Task: estimate the PET-OMat-S+D3(BJ) (machine-learned potential) result for Mg2In2Se3Te2 (P-3m1) (remark: without LO-TO splitting).
Answer: highest zone-center phonon 297 cm-1

Task: estimate the HISS+SOC result for YZr4TiGe4 (P4/m).
Answer: calculated band gap 0.00 eV

Task: estimate the GW (G0W0@r²SCAN) result for C5FeO5 (C2/c) ((001)-plane biaxial strain: +1%).
Answer: calculated smallest direct gap 6.414 eV

Q: What does r2SCAN meta-GGA give for Ga8Pb (I4/mmm) (on the lattice of Al8Pb)?
A: The density of states within about 0.2 eV of the Fermi level is 0.363 states/eV per atom.